DFT results

| compound | symmetry | case | theory | remark | result |
|---|---|---|---|---|---|
| O vacancy in the vicinity of the a-InGaZn4O7/a-HfO2 interface | - | 0.6 Å into the amorphous InGaZn4O7 from interface 1, total charge 0, reaction: the O vacancy + H2 → 2 H on its cations | HISS | one path at one site in one model; the H2 is bound to the site; the reactants have a lower arrangement; not checked against measurements | forward barrier 0.09 eV |
| pristine rhodium (111) substrate | - | C atom (in C2H5; bonded to 3 H and C) of reacted ZnEt2 (split into C2H5Zn (on Rh) and C2H5 (on Rh)), adsorbate coverage of 1.01 per nm² | r²SCAN ΔSCF on r²SCAN+rVV10 geometries | not checked against measurements; other products may be lower | core-level C 1s binding-energy shift (relative to C bonded to 3 H and C in gaseous ZnEt2, after adding the adsorbate-free surface's work function) -1.11 eV; initial-state part of the C 1s shift (relative to C bonded to 3 H and C in gaseous ZnEt2, after adding the adsorbate-free surface's work function) 1.59 eV; final-state (screening) part of the C 1s shift (relative to C bonded to 3 H and C in gaseous ZnEt2, after adding the adsorbate-free surface's work function) -2.70 eV |
| the aqueous cleavage of the Si-Cl bond of Si(OSiH3)3-Cl (a cluster model of SiO2 with leftover Cl) by acid hydrolysis with H3O⁺ | - | 3 further explicit waters, etchant at 1 mol/L, associative path | r²SCAN-D4/SMD//B3LYP-D4 | this method missed its lab check; probably too high, as the hydronium must stay beside the bond | Gibbs energy of the reactant complex relative to the separated reactants (25 °C) 40.5 kJ/mol; Gibbs energy of the first transition state relative to the separated reactants (Si-O forms, 25 °C) 79.0 kJ/mol; Gibbs energy of the intermediate relative to the separated reactants (adduct, 25 °C) 75.5 kJ/mol; Gibbs energy of the second transition state relative to the separated reactants (Si-Cl breaks and H transfer, 25 °C) 76.5 kJ/mol; Gibbs energy of the product complex relative to the separated reactants (25 °C) 37.0 kJ/mol |
| F-terminated α-quartz SiO2(0001) (9.7 F/nm²) | - | etch step (*O)2SiF2 + CHF3(g) → (*O)SiF3 + *OCHF2 (CHF3 breaking the Si-O back bond), cell area 1.44 nm² | r²SCAN+rVV10 | - | length of the new Si-F bond in the product 1.56 Å; length of the new O-C bond in the product 1.37 Å |
| AlH2I(ads) → AlH2(ads) + I(ads) on the Mo(110) surface | - | - | harmonic transition-state theory on RPBE//rev-vdW-DF2 | a bond is so stretched that an adsorbate may be little more than its pieces | log10 of the forward rate constant in s⁻¹ (200 °C) 11.8; log10 of the forward rate constant in s⁻¹ (300 °C) 11.9; log10 of the forward rate constant in s⁻¹ (400 °C) 11.9 |
| [In(C3H6NO3)(H2O)4]2+ cation in aqueous media | - | octahedral, singlet, ligand bound by 1 amine N and 1 carboxyl O, protonated at alcohol O; ligand, in any protonation state: L-serinate | ωB97M-V/SMD//B3LYP-D4 with no outer waters | - | intrinsic atomic orbital charge on In 1.67 e; intrinsic atomic orbital charge on the L-serinate ligand -0.36 e; mean intrinsic atomic orbital charge per water ligand 0.17 e; intrinsic atomic orbital charge on the most positive H 0.447 e |
| sapphire (alumina) | - | S diffusing interstitially, path: the lowest for long-range travel, charge -2 | r2SCAN | not checked against measurements | migration barrier 2.41 eV |
| InGaZnO4 in the amorphous phase | - | Ga atom (bonded to 4 O and 1 H; to 4 O without the defect; 1.75 Å from the defect) at an O vacancy holding two H (charge 0; as two H on metals; the missing O was bonded to 2 Ga and 1 Zn; nearest metals Ga at 1.9 Å, Zn at 2.1 Å, Ga at 2.5 Å, Ga at 3.1 Å and Zn at 3.4 Å) | r2SCAN | not checked against measurements; a learned potential made the glass; with the core hole its sign may differ | initial-state Ga 1s binding-energy shift (relative to its element's mean in the defect-free film) 0.23 eV; initial-state Ga 1s binding-energy shift (relative to the same atom without the defect) 0.34 eV |
| La3Te4 | I-43d | r2SCAN structure | PBEsol + Boltzmann transport with a constant mean free path | the same calculation in r2SCAN missed its lab check; without dispersion, so weakly bound layers or chains may lie too far apart | ordinary weak-field Hall coefficient at 295 K (negative if electron-like) -13.3 ×10⁻¹⁰ m³/C |
| the gas-phase dissociative electron attachment e⁻ + Ir(MeCp)(cod) → Ir(cod) + MeCp⁻ | - | cod: 1,5-cyclooctadiene | PBE0-D3(BJ)//ωB97X-D3(BJ) | not checked against measurements | thermochemical threshold energy at 0 K 3.36 eV |
| isolated H⁰–Fe⁰ atom pair | - | lowest-energy state found, zero impact parameter, as a function of c.m. collision energy | scalar-relativistic CCSD(T) | not checked against measurements | distance of closest approach (at 3000 eV) 0.0750 Å |
| wurtzite AlN | P63mc | Ti on Al's site, with the pure elements as reservoirs | HSE06 | a hybrid suits this metal reservoir poorly; not checked against measurements | formation energy with Fermi level in mid gap 0.36 eV; most stable charge with Fermi level in mid gap 1 e; formation energy with Fermi level at valence band top (charge +1) -2.44 eV; formation energy with Fermi level at valence band top (charge 0) 1.11 eV; formation energy with Fermi level at valence band top (charge -1) 6.03 eV |
| isomerization of the cyclic adsorbate cyclo[C(CHC)CHCHCHCH]* to ring-opened CHCHC(CHC)CHCH* on Ni(111) | - | - | harmonic transition-state theory on r²SCAN+rVV10//rev-vdW-DF2 | the same calculation in rev-vdW-DF2 missed its lab check on barriers | log10 of the forward rate constant in s⁻¹ (200 °C) 2.4; log10 of the forward rate constant in s⁻¹ (300 °C) 4.2; log10 of the forward rate constant in s⁻¹ (400 °C) 5.5; log10 of the backward rate constant in s⁻¹ (300 °C) 8.7 |
| Pmn21-HfO2 (polar orthorhombic) as a freestanding (101) slab 6 cation layers thick | - | indexed on a 3.4 × 5.1 × 3.8 Å cell, 1×2 cell, with 1 × (O²⁻ added on the positive face and O²⁻ taken off on the negative face) per 52 Å² cell | r²SCAN+rVV10 | not checked against measurements; it may have no barrier to the lower form; only metastable | mean bond length of O bound to 2 cations (at the polarization's positive face) 1.98 Å; mean Bader charge of O bound to 2 cations (at the polarization's positive face) -1.24 e; mean bond length of O bound to 3 cations (at the polarization's positive face) 2.18 Å; mean Bader charge of O bound to 3 cations (at the polarization's positive face) -1.32 e |
| the first transition state in the aqueous cleavage of the Si-O bond of Si(OH)3-OAs(OH)2 (a cluster model of arsenic-doped oxide) by F⁻ | - | 3 further explicit waters, etchant at 1 mol/L, associative path; at this point: Si-F forms | B3LYP-D4/C-PCM | - | Si-O distance (bond to the leaving group) 1.649 Å; magnitude of the imaginary frequency 164 cm-1; Si-F distance (forming bond) 2.153 Å; angle between the forming bond and the bond to the leaving group 83 degrees |
| a-SiCN:H with 21 at.% H (modeled as Si46N32C26H28) | - | reaction Si-N + H2O → Si-OH + H-N of one molecule with one Si-N bond, at one 1.79 Å bond picked for a low transition state and for a low product, with the attacked Si bonded to 1 H and 3 N, and the leaving N to 3 Si at angles of 89° and 120° to the bond | transition-state theory on r²SCAN+rVV10 | not checked against measurements; the glass is a bond-switching model; this glass's gap and easiest reactions may be those of defects; the highest of 2 saddles; no tunnelling or back reaction | log10 of the rate constant in s⁻¹ (once the molecule is beside the bond, 400 °C) 3.8; log10 of the rate per bond in s⁻¹ (in equilibrium with the gas at 1 bar, 400 °C) 1.9; log10 of the rate constant in s⁻¹ (once the molecule is beside the bond, 900 °C) 7.0; log10 of the rate per bond in s⁻¹ (in equilibrium with the gas at 1 bar, 900 °C) 3.3 |
| reaction Ni(dmap)2(g) + 2 SiH3CH3(g) → NiSi2(s) + 2 CH3CHCHN(CH3)CH3(g) + 2 CO(g) + 7 H2(g) | - | dmap: 1-dimethylamino-2-propoxide | CCSD(T) with measured sublimation enthalpies and rev-vdW-DF2's formation energy of the solid | - | reaction enthalpy at 298 K 3.04 eV |
| β-Si3N4 | P63/m | Si on N's site next to a vacancy of N, charge -1, spin 1/2, on the N site with 3 Si at a mean 1.74 Å and the N site with 3 Si at a mean 1.74 Å, about C1 symmetry, nucleus: Si with 2 N at 1.77 Å and 2 Si at 2.17 to 2.48 Å, 3.1 Å from the atom with the most spin | HSE06 | this charge is never the stable one | net spin on the atom (in its Voronoi cell) 0.072 electrons; net s spin on the atom (in its PAW sphere) 0.017 electrons; net p spin on the atom (in its PAW sphere) 0.011 electrons; net d spin on the atom (in its PAW sphere) 0.007 electrons |
| amorphous 1:2:1 indium-gallium-zinc oxide | - | 12 O atoms (those within 4 Å of the defect) at an O vacancy (charge 0; the missing O was bonded to 3 Ga; nearest metals Ga at 1.6 Å, Ga at 1.8 Å, Ga at 2.4 Å, Zn at 2.7 Å and Ga at 3.5 Å) | r2SCAN | not checked against measurements; a learned potential made the glass | mean initial-state O 1s binding-energy shift (relative to the same atoms without the defect) 0.18 eV |
| tetragonal AlTiN2 | #141 | Zn diffusing interstitially, chemically ordered alloy | PBEsol on r²SCAN geometries | not checked against measurements | migration barrier (in all three dimensions) 0.69 eV; solution energy at the highest saddle (against bulk Zn) 9.99 eV |
| YF3(010) slab | - | reaction Y(acac)2* + F* + Hacac(g) → Y(acac)3* + HF(g) at a top Y atom (originally bonded to 8 F), 1.66 nm² supercell | ωB97M-V//r²SCAN+rVV10 | not checked against measurements; a state may be metastable | reaction energy of the ligand's uptake 0.29 eV |
| diamond cubic Si | Fd-3m | Sb on Si's site next to Se on Si's site, net spin 0 μB at charge +1 and 1 μB at charge 0 | DD-r²SCAN | it has rearranged away from the named sites; from an extrapolated curve; such barriers missed their lab check, and real ones can be far lower | classical capture barrier from the configuration-coordinate curves (electron capture at charge +1) 0.13 eV |
| seventh intermediate in the aqueous cleavage of the Si-N bond of Si(NH2)2(OH)-N(SiH3)2 (a cluster model of silicon nitride) by water (helped by H3PO4) | - | 3 further explicit waters, etchant at 1 mol/L, associative path; at this point: adduct | ωB97M-V/SMD//B3LYP-D4 | - | Si-N Wiberg bond order (bond to the leaving group) 0.54; intrinsic atomic orbital charge on the central Si 1.74 e; intrinsic atomic orbital charge on the leaving N -1.27 e |
| cyclo[C(CH2CH3)CH2CH2CH2CH]/RuAl(100) adsorption system (Al-terminated surface) | - | - | detailed balance with unit sticking on optB88-vdW//rev-vdW-DF2 | the same calculation in rev-vdW-DF2 missed its lab check on binding energies | log10 of the desorption rate constant in s⁻¹ (200 °C) 6.3; log10 of the desorption rate constant in s⁻¹ (300 °C) 8.4; log10 of the desorption rate constant in s⁻¹ (400 °C) 9.8 |
| otherwise clean Si0.25Ge0.75(001)-2×1 | - | reaction Cl* + H* → HCl(g) (recombinative desorption) at neighbouring atoms of two dimers in one row (Si-Cl and Si-H), 2.51 nm² supercell | r²SCAN+rVV10 | one random arrangement of the alloy | zero-point correction to the reaction energy (to the separated products) -0.08 eV |
| rutile tin dioxide | - | In_Sn defect, q = -1, w/o free-carrier scattering, directional avg. | HSE06 (partly with r²SCAN force constants) + T-matrix and Boltzmann transport | the same calculation in r2SCAN missed its lab check on dopants that give free carriers; the defect's scattering is probably a little low | lattice thermal conductivity at 300 K (1e17 defects/cm³) 47.7 W/(m K); lattice thermal conductivity at 300 K (1e18 defects/cm³) 47.7 W/(m K); lattice thermal conductivity at 300 K (1e19 defects/cm³) 47.4 W/(m K); lattice thermal conductivity at 300 K (1e20 defects/cm³) 44.8 W/(m K); lattice thermal conductivity at 300 K (1e21 defects/cm³) 33.1 W/(m K) |
| the gas-phase dissociation Hf(MeCp)2Me(OMe) → Hf(MeCp)2(OMe) + CH3 | - | - | B2GP-PLYP-D3(BJ)//ωB97X-D3(BJ) | not checked against measurements | bond dissociation energy at 0 K 2.81 eV |
| polar orthorhombic (Pca21) HfO2 with N on 1.56% of the anion sites and F on 1.56% of the anion sites | - | fully relaxed Hf32O62NF supercell, single-domain, x_1 along the long axis and x_3 along P, with P referenced to fluorite | r2SCAN | not checked against measurements | piezoelectric constant d33 -1.3 pm/V; piezoelectric constant d31 -3.5 pm/V; piezoelectric constant d32 -1.7 pm/V; piezoelectric constant d15 -3.2 pm/V; piezoelectric constant d24 6.3 pm/V; piezoelectric constant d33,f of a clamped film (along c) -2.80 pm/V |
| dissociative ionization of gaseous RuO2Br into RuOBr + O⁺ + 2 e⁻ by electron impact | - | - | ωB97M-V//ωB97X-D3(BJ) | not checked against measurements; unsure, as CCSD(T) disagrees; a ground state's spin is unsure | thermochemical threshold energy at 0 K 18.41 eV |
| hydroxylated monoclinic ZrO2(-111), with 4.5 bridging OH per nm² | - | tetrakis(ethylmethylamido)hafnium adsorbed, 1.33 nm² cell | rev-vdW-DF2//r²SCAN+rVV10 | not checked against measurements; includes a rearrangement of the surface | molecular adsorption energy (negative if bound) -1.75 eV |
| amorphous In-Ga oxide (In:Ga = 3:1) | - | O atom (neighbours Ga at 1.92 Å (which has 4 O), In at 2.15 Å (5 O), In at 2.22 Å (6 O), In at 2.23 Å (6 O); 2.71 Å from the defect) at an O vacancy holding one H (charge +1; as H on metal; the missing O was bonded to 2 In and 2 Ga; nearest metals Ga at 2.0 Å, In at 2.1 Å, Ga at 2.3 Å, In at 2.7 Å and Ga at 3.3 Å) | HSE06 ΔSCF on r²SCAN geometries | not checked against measurements; a learned potential made the glass; without the cell's charged background, about 0.2 eV higher per unit of positive charge | core-level O 1s binding-energy shift (relative to its element's mean in the defect-free film) 0.42 eV |
| amorphous In-Ga oxide (In:Ga = 1:2) | - | O atom (bonded to 1 In and 2 Ga at 1.80 to 2.31 Å), defect-free, quenched sample 2 | r2SCAN | such values missed their lab check; a learned potential made the glass; the sign means little, as η is near 1 | quadrupole coupling C_Q of ¹⁷O 5.68 MHz; field-gradient asymmetry η 1 |